Computed values

- Ce2PoO6 [P-3m1]: r²SCAN with spin–orbit coupling valence spin splitting 0.00 meV, valence spin splitting coefficient α 0.00 eV Å, conduction spin splitting 0.00 meV, conduction spin splitting coefficient α 0.00 eV Å
- lithium superoxide (LiO2) [P2_1/c]: r²SCAN resistivity times mean free path along worst axis 654 ×10⁻¹⁶ Ω m², spin polarisation of current -100 %
- YCuSe2 [C2/m]: HSE06 computed least direct gap 2.04 eV, computed band gap with spin-orbit coupling 1.91 eV
- FeNiIrZn [I-4m2]: r²SCAN field gradient Vzz (Fe) -0.96 ×10²¹ V/m², field gradient's asymmetry (Fe) 0.00, field gradient Vzz (Zn) -0.33 ×10²¹ V/m², field gradient's asymmetry (Zn) 0.00, quadrupole coupling size (Zn) 0.985 MHz, highest NQR line (Zn) 0.295 MHz
- Zr2PdGe2 [P4/mbm]: r²SCAN quadrupole coupling size (Pd) 81.2 MHz, highest NQR line (Pd) 24.4 MHz, field gradient Vzz (Ge) -7.86 ×10²¹ V/m², field gradient's asymmetry (Ge) 0.64, quadrupole coupling size (Ge) 37.3 MHz, highest NQR line (Ge) 6.00 MHz
- Rb6Cl5F [C2/m]: r²SCAN with spin–orbit coupling valence spin splitting 0.00 meV, valence spin splitting coefficient α 0.00 eV Å, conduction spin splitting 0.00 meV, conduction spin splitting coefficient α 0.00 eV Å
- C12H7CuF5N [P-1]: r²SCAN+rVV10 mean Bader charge (N) -1.34 e, mean Bader charge (H) 0.07 e, mean Bader charge (Cu) 0.51 e, mean Bader charge (C) 0.31 e, mean Bader charge (F) -0.68 e
- Cu2ZnF8 [P4/mcc]: HSE06 computed band gap 3.50 eV
- Ba2CuZrS5 [Cmc21]: r²SCAN+rVV10 (remark: metallic, and in good metals electrons carry most of the heat) bulk over shear modulus 2.22, longitudinal sound speed 4.20 km/s, transverse sound speed 2.23 km/s, mean sound speed 2.49 km/s, Debye temperature 256 K, minimum lattice thermal conductivity 0.57 W/(m K)
- C6H8ClNO [P2_1/c]: r²SCAN+rVV10 electron mass (at 4° from a) 11 m_e
- La2Cu2Au [C2/m]: r²SCAN volume 23.8 Å³/atom
- TlSbF4 [P2_1/c]: r²SCAN r2SCAN gap without the coupling 4.37 eV
- PrRu4B4 [I4_1/acd]: r²SCAN (remark: metallic, and in good metals electrons carry most of the heat) bulk over shear modulus 2.16, longitudinal sound speed 6.64 km/s, transverse sound speed 3.55 km/s, mean sound speed 3.97 km/s, Debye temperature 517 K, minimum lattice thermal conductivity 1.5 W/(m K)
- Sr3Pd2Sn2 [Pbcm]: r²SCAN electrons per atom (filled shells, Pd 4d) 9.5, band centre from the Fermi level (filled shells, Pd 4d) -2.97 eV, electrons per atom (filled shells, Sn 5s) 1.6, band centre from the Fermi level (filled shells, Sn 5s) -7.27 eV, electrons per atom (filled shells, Sn 5p) 3.7, band centre from the Fermi level (filled shells, Sn 5p) -1.83 eV
- RbCO2N4 [C2/c]: r²SCAN mean electron effective mass 7.00 m_e
- MnCrTiO6 [P4_2nm]: r²SCAN+U nearest neighbours (Mn–O) 1.89 Å, nearest neighbours (Cr–O) 1.90 Å, nearest neighbours (Ti–O) 1.92 Å
- americium(III) oxybromide (AmOBr) [P4/nmm]: r²SCAN formation energy -2.76 eV/atom; vs experiment: formation enthalpy = -887 kJ/mol (298 K)
- Ag2PbCdCl6 [R-3]: r²SCAN+rVV10 shifted to the HSE06 gap onset of direct absorption at 1 per μm 4.27 eV, computed onset above band gap 0.23 eV, onset of direct absorption at 10 per μm 4.59 eV, direct absorption at 589 nm 0.00 per μm, efficiency of an ideal solar cell 0.5 μm thick by direct absorption 0.0 %
- Sr2CaAu4Zn3 [P-4m2]: r²SCAN mean Bader basin volume (Sr) 20.0 Å³, mean Bader basin volume (Ca) 14.3 Å³, mean Bader basin volume (Au) 30.5 Å³, mean Bader basin volume (Zn) 18.3 Å³
- Ag2ZnAl3 [P63/mmc]: r²SCAN reflectance (450 nm) 79 %, reflectance (550 nm) 80 %, reflectance (633 nm) 80 %, reflectance (650 nm) 80 %
- LaCuNb2O7Cl [P4/mmm]: r²SCAN+U nearest neighbours (Nb–O) 1.78 Å, nearest neighbours (Cu–O) 1.84 Å, nearest neighbours (La–O) 2.67 Å, nearest neighbours (Cu–Cl) 2.73 Å
- Ca4Sn3GeN8 [R-3m]: r²SCAN electron density of states mass 0.22 m_e, effective density of conduction states at 300 K 2.6e+18 per cm³, distance to the next conduction band 1.18 eV, hole mass 0.80 m_e, hole density of states mass 2.0 m_e, effective density of valence states at 300 K 7e+19 per cm³
- Ti3SbTe3 [P63/m]: r²SCAN+rVV10 volume 26.6 Å³/atom
- MnNi12Cu3 [P4/mmm]: r²SCAN field gradient Vzz (Mn) -0.38 ×10²¹ V/m², field gradient's asymmetry (Mn) 0.00, quadrupole coupling size (Mn) 3.01 MHz, highest NQR line (Mn) 0.904 MHz